- tetragonal Sr$_3$ScIn$_4$ in P4/mmm, no. 123: r2SCAN meta-GGA width of the hyperbolic frequency range 0.00 eV, average imaginary part of the interband relative permittivity (800–2500 nm) 28
- Ba3CaSb2O9 in P-3m1: r2SCAN meta-GGA shortest Sb–O distance 1.93 Å, shortest Ca–O distance 2.25 Å, shortest Ba–O distance 2.90 Å
- trigonal RaMn$_2$F$_6$ in P$\bar{3}$1m, no. 162: r2SCAN+U electron band mass 0.50 mₑ
- triclinic NbO$_2$F (niobium dioxide fluoride) in P$\bar{1}$, no. 2: r2SCAN meta-GGA energy above hull (E$_{hull}$) 95 meV per atom, cohesive energy 6.25 eV atom⁻¹, mass per unit volume 3.93 g/cm³ [observed: NbO2F (Pm-3m): density 4 g/cm³]
- tetragonal MnRh$_4$In$_3$ in P4/mmm, no. 123: r2SCAN meta-GGA shortest Mn–Rh distance 2.73 Å, shortest Rh–In distance 2.73 Å
- Zn5SeS4 in P3m1: r2SCAN meta-GGA average Bader volume of Zn 13.4 Å³, average Bader volume of Se 29.1 Å³, average Bader volume of S 26.5 Å³
- monoclinic BaWS$_4$ in P2$_1$/c, no. 14: r2SCAN+rVV10 V$_{zz}$ at the Ba nucleus 6.02 ×10²¹ V/m², EFG asymmetry parameter η at the Ba site 0.24, size of the Ba NMR quadrupolar coupling C$_Q$ 34.3 MHz, maximum barium nuclear quadrupole resonance (NQR) frequency 17.3 MHz, V$_{zz}$ at the W nucleus -3.09 ×10²¹ V/m², EFG asymmetry parameter η at the W site 0.27
- Ca2SnSe3 in P-3m1: r2SCAN+rVV10 shear modulus 33.5 GPa, Young's modulus E 83.3 GPa, Poisson's ratio σ 0.24, mass per unit volume 4.56 g/cm³, bulk modulus B 54.0 GPa, universal anisotropy index A^U 0.90
- triclinic Gd$_6$CrSi$_2$S$_{14}$ in P1, no. 1: r2SCAN meta-GGA V$_{zz}$ at the Cr nucleus -6.02 ×10²¹ V/m², EFG asymmetry parameter η at the Cr site 0.09, size of the Cr NMR quadrupolar coupling C$_Q$ 21.8 MHz, maximum chromium nuclear quadrupole resonance (NQR) frequency 10.9 MHz
- tetragonal TaFePt$_2$ in P4/mmm, no. 123: r2SCAN meta-GGA ε$_2$ at 3 eV excluding the intraband (Drude) term 22, ε$_2$ at 5 eV excluding the intraband (Drude) term 10
- trigonal TlOs(PO$_4$)$_2$ in P$\bar{3}$, no. 147: r2SCAN meta-GGA Os-site μ$_{spin}$ magnitude (incl. SOC) 1.28 Bohr magnetons
- PdAu5Zn8 in I-4: r2SCAN meta-GGA formation energy from the elements -0.2 eV atom⁻¹
- CrTi3S6 in R-3: HSE06 hybrid DFT computed band gap 0.2 eV
- orthorhombic LaAg$_2$Al$_4$ in Cmmm, no. 65: r2SCAN meta-GGA R(450 nm) 66 %, R(550 nm) 63 %, R(633 nm) 67 %, R(650 nm) 68 %
- orthorhombic LaPd$_2$Si in Pnma, no. 62: r2SCAN meta-GGA La 5d PDOS at E$_F$ (states/eV/La atom) 0.52, La 4f PDOS at E$_F$ (states/eV/La atom) 0.055, Pd 4d PDOS at E$_F$ (states/eV/Pd atom) 0.18, Si 3p PDOS at E$_F$ (states/eV/Si atom) 0.42
- ErMo(CN)8·4H2O in P4/nmm, No. 129: r2SCAN+rVV10 shear modulus 16.5 GPa, Young's modulus E 43.2 GPa, Poisson's ratio σ 0.31, mass per unit volume 2.18 g/cm³, bulk modulus B 37.0 GPa, universal anisotropy index A^U 2.3
- trigonal ordered AgGa$_{0.25}$Al$_{1.75}$ in P$\bar{3}$m1, no. 164: r2SCAN meta-GGA R(450 nm) 76 %, R(550 nm) 78 %, R(633 nm) 82 %, R(650 nm) 82 %
- monoclinic FeAsP in P2/m, no. 10: r2SCAN shifted to the HSE06 gap refractive index in the long-wavelength limit 3.97, high-frequency dielectric constant 15.8, real refractive index (589 nm) 4.74, double refraction at long wavelengths 0.258, birefringence Δn at 589 nm 0.704, direct-transition absorption onset at α = 1 × 10⁴ cm⁻¹ 1.74 eV
- triclinic C$_{12}$H$_{12}$N$_2$O$_6$ in P$\bar{1}$, no. 2: r2SCAN+rVV10 m$_h$ at 5° to [100] 1.8 mₑ, hole mass m$_h$ at 13 degrees from [111] 8.7 mₑ, hole mass m$_h$ at 6 degrees from [01$\bar{1}$] 15 mₑ
- orthorhombic MnCo$_2$Zn in Imm2, no. 44: r2SCAN meta-GGA saturation magnetic polarisation J$_s$ 1.65 T, spin polarization at the Fermi level -22 %
- TlCm3O6 in Cmc21: r2SCAN meta-GGA splitting between the top valence band and the next same-spin band 0.06 eV
- monoclinic Ti$_{27}$CuP$_{16}$ in Cm, no. 8: r2SCAN meta-GGA avg. Bader charge (Ti) 1.15 e, avg. Bader charge (Cu) -0.24 e, avg. Bader charge (P) -1.92 e
- Tl3IrCl6 in P21/c: r2SCAN+rVV10 atomic volume 27 Å³ per atom
- Cu2Ge in P4/nmm: r2SCAN meta-GGA ε′(633 nm) -12, dielectric loss factor ε″ at 633 nm wavelength 6.7